When orthorhombic Rb6O2ClBr (Cmmm) is calculated with r²SCAN, the electron effective mass is 0.38 m_0.
We ran GGA-PBEsol on hexagonal CmCl3 (P6_3/m) and found that its magnetic moment is 1.75 Bohr magnetons per atom.